Computed values

formula & case & functional & remark & result \\
\hline
hydrogen-terminated silicon (100)-(2×1) with singly capped dimer atoms and 6.8 × 10¹⁴ cm⁻² of fluorine in place of hydrogen & recoil ejection of SiF from the surface, individual trajectory after a 8.461 eV surface-normal kick toward the vacuum on SiF as a whole, linked to the slab by 3 Si–Si bonds, its Si located 1.51 Å below the uppermost atom, 1.18 nm² cell at 0 K & r²SCAN molecular dynamics & - & magnetic moment within the SiF's atomic spheres (at 9.01 fs) 0.00 μB; magnetic moment within the SiF's atomic spheres (at 18.86 fs) 0.00 μB; magnetic moment within the SiF's atomic spheres (at 30.74 fs) 0.17 μB; magnetic moment within the SiF's atomic spheres (at 45.5 fs) 0.13 μB; magnetic moment within the SiF's atomic spheres (at 61.26 fs) 0.00 μB; magnetic moment within the SiF's atomic spheres (at 81.16 fs) 0.00 μB \\
a-TiO$_{2}$ with 4.1 OH groups per nm² after chemisorption of Ru(PhEt)(Et-chd) at a surface O-H site to form O-Ru(PhEt)(Et-chd·H)* & H2 adsorbed, 1.46 nm² supercell & r²SCAN+rVV10 & not checked against measurements; one patch of a glass that a learned potential made; the precursor's own reaction is doubtful & molecular adsorption energy (negative if bound) -0.09 eV \\
amorphous phase of InGaZnO$_{4}$ (3 K/ps quench) & O atom (bonded to 2 In and 1 Ga; 3.72 Å from the defect) at an O vacancy (charge +2; the missing O was bonded to 1 In, 1 Ga and 2 Zn; nearest metals Zn at 2.1 Å, In at 2.2 Å, Zn at 2.3 Å, Ga at 2.6 Å and Ga at 3.6 Å) & r2SCAN meta-GGA & not checked against measurements; a learned potential made the glass; includes a lasting rearrangement of the glass; without the cell's charged background, about 0.2 eV higher per unit of positive charge; with the core hole its sign may differ & initial-state O 1s binding-energy shift (relative to its element's mean in the defect-free film) -0.34 eV; initial-state O 1s binding-energy shift (relative to the same atom without the defect) -0.25 eV \\
bare Mo(110) & MoCl5 adsorbed on a full inhibitor layer of N,N-dimethylaniline (bound by PhNMe2 → C8H10N* + ½ H2; 2.0 per nm²), 1.54 nm² cell & r²SCAN+rVV10 & - & shortest distance from the molecule's Cl to the surface's Mo 2.52 Å; height of the precursor's Mo above the undisturbed layer's top heavy atom 0.4 Å; net Bader charge of the adsorbed molecule -1.52 e \\